First-principles data

Compound & Symmetry & Case & Functional & Remark & Substitution energy [eV] \\
\hline
In2BrI & No. 38 & Se incorporated on the Br sublattice, 1 in 6 & SCAN & doubtful: it includes the strain energy of another functional's geometry & 1.45 \\